formula	space group	system	method	remark	result
Al1 Ga1 Zr4	P4/mcc	-	r2SCAN+SOC	-	density of states within about 0.4 eV of the Fermi energy 1.056 states/eV per atom
CaIr2Si	I41/amd	neutral Ca vacancy, 32-atom cell	r²SCAN	-	density of states within about 0.4 eV of the Fermi energy 0.434 states/eV per atom
Zr2Te	C2/m	neutral Te vacancy (site 2 of 2), 36-atom cell	DFT-LDA	-	density of states within about 0.4 eV of the Fermi energy 0.864 states/eV per atom
Ge2 Ni2 Pd1 Ti1	P4mm	substitutional zinc impurity at the germanium site (next to 4 Ni, 4 Pd and 1 Ti), 1 in 8	r²SCAN	-	density of states within about 0.4 eV of the Fermi energy 0.683 states/eV per atom; degree of spin polarisation around EF -8.49 %; total spin moment per cell 5.875 Bohr magnetons; maximum spin magnetic moment on a single atom 0.649 Bohr magnetons
Sc2IrCu	P4/mmm	-	r2SCAN+rVV10	-	density of states within about 0.4 eV of the Fermi energy 0.548 states/eV per atom
La1 Pt3 Sb1	I4mm	neutral platinum vacancy (9-fold site), 25-atom cell	r²SCAN	-	density of states within about 0.4 eV of the Fermi energy 0.542 states/eV per atom
C1 Ge5 Si2	Cmm2	-	HISS	doubtful	density of states within about 0.4 eV of the Fermi energy 0.022 states/eV per atom
C2 Ge3	I-4m2	-	DFT-LDA	-	density of states within about 0.4 eV of the Fermi energy 0.097 states/eV per atom
Sb3 Se4	R-3m	substitutional sulfur impurity at the selenium site (3-fold site), 1 in 16	r²SCAN	-	density of states within about 0.4 eV of the Fermi energy 0.390 states/eV per atom
In1 La1 Ni2	P63/mmc	substitutional strontium impurity at the lanthanum site, 1 in 8	r2SCAN+SOC	-	density of states within about 0.4 eV of the Fermi energy 0.680 states/eV per atom
rhombohedral trinickel carbide	-	substitutional beryllium impurity at the nickel site, 1 in 24	GGA-PBEsol	-	density of states within about 0.4 eV of the Fermi energy 0.581 states/eV per atom
Cu1 Pd1 V2	P4/mmm	neutral copper vacancy, 32-atom cell	HSE	-	density of states within about 0.4 eV of the Fermi energy 0.659 states/eV per atom
W3Au	Pm-3n	-	OFR2	-	density of states within about 0.4 eV of the Fermi energy 0.699 states/eV per atom
Al5 W1	P6322	substitutional cobalt impurity at the tungsten site, 25% Co	GGA-PBEsol	-	density of states within about 0.4 eV of the Fermi energy 0.333 states/eV per atom
B2 cobalt monosilicide	-	-	r2SCAN+rVV10	-	density of states within about 0.4 eV of the Fermi energy 0.495 states/eV per atom; degree of spin polarisation around EF -64.33 %; maximum spin magnetic moment on a single atom 0.960 Bohr magnetons
Co1 Ni1 Ti2	Amm2	-	HSE	-	density of states within about 0.4 eV of the Fermi energy 0.482 states/eV per atom